DFT results

Ti2TlC (P63/mmc), r2SCAN structure / LAK + Boltzmann transport with a constant mean free path (remark: the same calculation in r2SCAN missed its lab check; so anisotropic that a polycrystal's value can lie far from the mean) / ordinary Hall effect (OHE) coefficient in a weak a-axis magnetic field at 295 K (negative for electrons): 2.59 ×10⁻¹⁰ m³/C / low-field ordinary Hall coefficient R$_H$ at 295 K for B ∥ c: 4.64 ×10⁻¹⁰ m³/C / orientation-averaged normal Hall coefficient at 295 K (low field, negative for n-type conduction): 3.27 ×10⁻¹⁰ m³/C
Au$_2$InGa$_2$ (No. 194), r2SCAN-optimized geometry / r2SCAN + Boltzmann transport with a constant relaxation time (remark: this method missed its lab check on Hall coefficients for a constant mean free path) / ordinary Hall effect (OHE) coefficient in a weak a-axis magnetic field at 295 K (negative for electrons): 0.158 ×10⁻¹⁰ m³/C / low-field ordinary Hall coefficient R$_H$ at 295 K for B ∥ c: 1.75 ×10⁻¹⁰ m³/C / orientation-averaged normal Hall coefficient at 295 K (low field, negative for n-type conduction): 0.690 ×10⁻¹⁰ m³/C
Zr$_4$CuP (No. 124), r2SCAN-optimized geometry / HSE06 + Boltzmann transport with a constant relaxation time (remark: the same calculation in r2SCAN missed its lab check on Hall coefficients for a constant mean free path) / ordinary Hall effect (OHE) coefficient in a weak a-axis magnetic field at 295 K (negative for electrons): 0.953 ×10⁻¹⁰ m³/C / low-field ordinary Hall coefficient R$_H$ at 295 K for B ∥ c: 1.05 ×10⁻¹⁰ m³/C / orientation-averaged normal Hall coefficient at 295 K (low field, negative for n-type conduction): 0.984 ×10⁻¹⁰ m³/C
GeNb$_3$S$_6$ (No. 193), r2SCAN-optimized geometry / r2SCAN + Boltzmann transport with a constant relaxation time (remark: this method missed its lab check on Hall coefficients for a constant mean free path; so anisotropic that a polycrystal's value can lie far from the mean) / ordinary Hall effect (OHE) coefficient in a weak a-axis magnetic field at 295 K (negative for electrons): 7.31 ×10⁻¹⁰ m³/C / low-field ordinary Hall coefficient R$_H$ at 295 K for B ∥ c: 13.0 ×10⁻¹⁰ m³/C / orientation-averaged normal Hall coefficient at 295 K (low field, negative for n-type conduction): 9.22 ×10⁻¹⁰ m³/C
SrBi$_3$ (No. 221), r2SCAN-optimized geometry / HSE06 + Boltzmann transport with a constant mean free path (remark: the same calculation in r2SCAN missed its lab check; without dispersion, so weakly bound layers or chains may lie too far apart) / ordinary Hall coefficient R$_0$ in the weak-field limit at 295 K (negative for electron-like carriers): 1.33 ×10⁻¹⁰ m³/C
LaNiP (No. 194), r2SCAN-optimized geometry / r2SCAN+SOC + Boltzmann transport with a constant relaxation time (remark: the same calculation in r2SCAN missed its lab check on Hall coefficients for a constant mean free path; so anisotropic that a polycrystal's value can lie far from the mean) / ordinary Hall effect (OHE) coefficient in a weak a-axis magnetic field at 295 K (negative for electrons): 8.90 ×10⁻¹⁰ m³/C / low-field ordinary Hall coefficient R$_H$ at 295 K for B ∥ c: 10.5 ×10⁻¹⁰ m³/C / orientation-averaged normal Hall coefficient at 295 K (low field, negative for n-type conduction): 9.44 ×10⁻¹⁰ m³/C
MgAu$_2$Ga (No. 194), r2SCAN-optimized geometry / r2SCAN+SOC + Boltzmann transport with a constant relaxation time (remark: the same calculation in r2SCAN missed its lab check on Hall coefficients for a constant mean free path; so anisotropic that a polycrystal's value can lie far from the mean) / ordinary Hall effect (OHE) coefficient in a weak a-axis magnetic field at 295 K (negative for electrons): 2.84 ×10⁻¹⁰ m³/C / low-field ordinary Hall coefficient R$_H$ at 295 K for B ∥ c: 0.575 ×10⁻¹⁰ m³/C / orientation-averaged normal Hall coefficient at 295 K (low field, negative for n-type conduction): 2.09 ×10⁻¹⁰ m³/C
shandite Rh$_3$Tl$_2$S$_2$, r2SCAN-optimized geometry / PBEsol + Boltzmann transport with a constant mean free path (remark: the same calculation in r2SCAN missed its lab check) / ordinary Hall effect (OHE) coefficient in a weak a-axis magnetic field at 295 K (negative for electrons): 4.71 ×10⁻¹⁰ m³/C / low-field ordinary Hall coefficient R$_H$ at 295 K for B ∥ c: 6.95 ×10⁻¹⁰ m³/C / orientation-averaged normal Hall coefficient at 295 K (low field, negative for n-type conduction): 5.46 ×10⁻¹⁰ m³/C
CaBe2Ge2-type LaPt$_2$Ge$_2$, r2SCAN-optimized geometry / r2SCAN + Boltzmann transport with a constant mean free path (remark: this method missed its lab check; the bands' parts of the mean Hall coefficient nearly cancel, so unequal scattering could change even its sign; so anisotropic that a polycrystal's value can lie far from the mean) / ordinary Hall effect (OHE) coefficient in a weak a-axis magnetic field at 295 K (negative for electrons): 1.02 ×10⁻¹⁰ m³/C / low-field ordinary Hall coefficient R$_H$ at 295 K for B ∥ c: -0.339 ×10⁻¹⁰ m³/C / orientation-averaged normal Hall coefficient at 295 K (low field, negative for n-type conduction): 0.567 ×10⁻¹⁰ m³/C
RhIn$_3$ (No. 136), r2SCAN-optimized geometry / PBEsol + Boltzmann transport with a constant relaxation time (remark: the same calculation in r2SCAN missed its lab check on Hall coefficients for a constant mean free path; a component's sign depends on the scattering that is assumed) / ordinary Hall effect (OHE) coefficient in a weak a-axis magnetic field at 295 K (negative for electrons): -3.03 ×10⁻¹⁰ m³/C / low-field ordinary Hall coefficient R$_H$ at 295 K for B ∥ c: -19.5 ×10⁻¹⁰ m³/C / orientation-averaged normal Hall coefficient at 295 K (low field, negative for n-type conduction): -8.52 ×10⁻¹⁰ m³/C
Na (No. 194), r2SCAN-optimized geometry / HSE06 + Boltzmann transport with a constant relaxation time (remark: the same calculation in r2SCAN missed its lab check on Hall coefficients for a constant mean free path) / ordinary Hall effect (OHE) coefficient in a weak a-axis magnetic field at 295 K (negative for electrons): -2.35 ×10⁻¹⁰ m³/C / low-field ordinary Hall coefficient R$_H$ at 295 K for B ∥ c: -2.36 ×10⁻¹⁰ m³/C / orientation-averaged normal Hall coefficient at 295 K (low field, negative for n-type conduction): -2.35 ×10⁻¹⁰ m³/C
Hf$_2$Zn (No. 139), r2SCAN-optimized geometry / r2SCAN+SOC + Boltzmann transport with a constant mean free path (remark: the same calculation in r2SCAN missed its lab check) / ordinary Hall effect (OHE) coefficient in a weak a-axis magnetic field at 295 K (negative for electrons): -3.62 ×10⁻¹⁰ m³/C / low-field ordinary Hall coefficient R$_H$ at 295 K for B ∥ c: -1.96 ×10⁻¹⁰ m³/C / orientation-averaged normal Hall coefficient at 295 K (low field, negative for n-type conduction): -3.07 ×10⁻¹⁰ m³/C